Calculations on a film with its surfaces parallel to the (110) planes of HfTa2Mn3 (t ≈ 9 Å, outermost Mn atoms replaced with Co) with HSE06 yield an average DOS within approximately ±0.2 eV of the Fermi level of 0.367 states/eV per atom.
With HISS, we obtain for a film with its surfaces parallel to the (100) planes of SrLa4Pt4 (slab thickness of about 10 Å, indexed in the ordered cell, La atoms nearest the surface replaced with Sc) an average DOS within approximately ±0.2 eV of the Fermi level of 0.585 states/eV per atom.
Calculations on a (100) slab of SrPdSb (#109) (t_film = 9.0 Å) with PBEsol yield an average DOS within approximately ±0.2 eV of the Fermi level of 0.634 states/eV per atom.
Calculations on a film with its surfaces parallel to the (100) planes of FeGe2 (t ≈ 9 Å, outermost Ge atoms replaced with Sn) with HSE06 yield an average DOS within approximately ±0.2 eV of the Fermi level of 0.323 states/eV per atom, a spin polarisation of the electronic states near the Fermi level of -11.15 % and a maximum site-projected spin moment of 2.600 Bohr magnetons.
With r²SCAN, we obtain for a (10-10) slab of Ti3N (#167) (t_film = 7.3 Å) an average DOS within approximately ±0.2 eV of the Fermi level of 0.828 states/eV per atom.
Calculations on a (11-20) slab of CoAuAgSn2 (#156) (t_film = 8.7 Å) with vdW-DF2 yield an average DOS within approximately ±0.2 eV of the Fermi level of 0.689 states/eV per atom, a spin polarisation of the electronic states near the Fermi level of -17.74 % and a maximum site-projected spin moment of 0.877 Bohr magnetons.
Calculations on the (100) surface of YScCu (P4/nmm) (11.1 Å film) with GAM yield an average DOS within approximately ±0.2 eV of the Fermi level of 1.326 states/eV per atom.
Calculations on a (11-20) slab of V3Cr4 (#160) (t_film = 10.1 Å) with HSE06 yield an average DOS within approximately ±0.2 eV of the Fermi level of 0.655 states/eV per atom.
With HSE06, we obtain for a (110) slab of CrIrGa2 (#225) (t_film = 10.7 Å) an average DOS within approximately ±0.2 eV of the Fermi level of 0.253 states/eV per atom, a spin polarisation of the electronic states near the Fermi level of -1.16 % and a maximum site-projected spin moment of 3.750 Bohr magnetons.
Calculations on Zr2Co2Sn (Cmmm) with r²SCAN yield an average DOS within approximately ±0.2 eV of the Fermi level of 0.749 states/eV per atom.
Calculations on a (100) slab of LaPtPdGa2 (#129) (t_film = 4.3 Å) with HSE12s (remark: doubtful) yield an average DOS within approximately ±0.2 eV of the Fermi level of 0.464 states/eV per atom.
With TM, we obtain for a (110) film of HgSb2 (about 10 Å thick) (remark: doubtful) an average DOS within approximately ±0.2 eV of the Fermi level of 0.466 states/eV per atom.
Calculations on the (010) surface of Au6In2Sn (C2/m) (8.0 Å film) with HSE06 (remark: doubtful) yield an average DOS within approximately ±0.2 eV of the Fermi level of 0.276 states/eV per atom.
Calculations on a (0001) film of Ca2Mg4Zn (about 15 Å thick (on the ordered crystal's own axes), with Li for the outermost Mg) with r²SCAN yield an average DOS within approximately ±0.2 eV of the Fermi level of 0.600 states/eV per atom.
With HSE06, we obtain for a (110) slab of Pd5Au4Bi (#123) (t_film = 4.7 Å) an average DOS within approximately ±0.2 eV of the Fermi level of 0.340 states/eV per atom.
With TASK, we obtain for a (110) slab of MgLa2Al (#123) (t_film = 10.7 Å) (remark: doubtful: the cells may differ in a second way, such as a distortion that only some of them made, so their differences needn't come from the stated change) an average DOS within approximately ±0.2 eV of the Fermi level of 0.937 states/eV per atom.
Calculations on a film with its surfaces parallel to the (101) planes of Pt4Ag (around 10 Å thick, {531} surface in the parent cubic setting, substitutional Rh on the outermost Pt sites) with PBEsol yield an average DOS within approximately ±0.2 eV of the Fermi level of 1.648 states/eV per atom and a spin polarisation of the electronic states near the Fermi level of -0.23 %.
With PBEsol+SOC, we obtain for Co4Pt4Ni (#139) an average DOS within approximately ±0.2 eV of the Fermi level of 1.013 states/eV per atom, a maximum site-projected spin moment of 1.771 Bohr magnetons and a largest magnitude of the atomic orbital moment μ_L of 0.061 Bohr magnetons.
Calculations on a (11-20) slab of TiNbCAs (#164) (t_film = 6.5 Å) with HSE06 yield an average DOS within approximately ±0.2 eV of the Fermi level of 0.298 states/eV per atom.
With HSE06, we obtain for a (10-11) slab of Ag2CuAl2 (#166) (t_film = 4.9 Å) an average DOS within approximately ±0.2 eV of the Fermi level of 0.258 states/eV per atom.
With HSE06, we obtain for a (110) slab of Ba2SrGa (#123) (t_film = 11.6 Å) an average DOS within approximately ±0.2 eV of the Fermi level of 0.799 states/eV per atom.
With PBEsol, we obtain for a (001) slab of Pt2Pd5 (#12) (t_film = 12.2 Å) an average DOS within approximately ±0.2 eV of the Fermi level of 1.937 states/eV per atom.
Calculations on TaH2 (#225) with r²SCAN yield an average DOS within approximately ±0.2 eV of the Fermi level of 0.348 states/eV per atom and a mean carrier speed at the Fermi energy of 5.621 10⁵ m/s.
With HSE06, we obtain for a (001) slab of AgAuCuSn (#11) (t_film = 10.4 Å) an average DOS within approximately ±0.2 eV of the Fermi level of 0.253 states/eV per atom.
Calculations on a (100) slab of Ba8Mg (#139) (t_film = 14.2 Å) with r²SCAN yield an average DOS within approximately ±0.2 eV of the Fermi level of 1.453 states/eV per atom.
Calculations on a (100) slab of LaNiCuAl2 (#129) (t_film = 10.6 Å) with optB86b-vdW yield an average DOS within approximately ±0.2 eV of the Fermi level of 0.822 states/eV per atom.
Calculations on a (110) slab of CrMn2Ga (#123) (t_film = 8.0 Å) with PBEsol (remark: doubtful) yield an average DOS within approximately ±0.2 eV of the Fermi level of 0.870 states/eV per atom, a spin polarisation of the electronic states near the Fermi level of -34.31 % and a maximum site-projected spin moment of 2.241 Bohr magnetons.
Calculations on a (110) film of RuNi2Cu2Al5 (about 8 Å thick (on the ordered crystal's own axes), with In for the outermost Al) with HSE12s yield an average DOS within approximately ±0.2 eV of the Fermi level of 0.343 states/eV per atom.
Calculations on a (11-20) slab of Ni3AuSn6 (#166) (t_film = 4.3 Å) with r²SCAN (remark: doubtful) yield an average DOS within approximately ±0.2 eV of the Fermi level of 0.509 states/eV per atom.
Calculations on AlB2-type HfB2 with HSE03 yield an average DOS within approximately ±0.2 eV of the Fermi level of 0.091 states/eV per atom.
Calculations on the (110) surface of MgAu8Al2 (C2/m) (7.7 Å film) with HSEsol (remark: doubtful) yield an average DOS within approximately ±0.2 eV of the Fermi level of 0.247 states/eV per atom.
With r²SCAN, we obtain for a (10-10) slab of MgAu4CuAl2 (#166) (t_film = 5.1 Å) (remark: doubtful: the cells may differ in a second way, such as a distortion that only some of them made, so their differences needn't come from the stated change) an average DOS within approximately ±0.2 eV of the Fermi level of 0.305 states/eV per atom.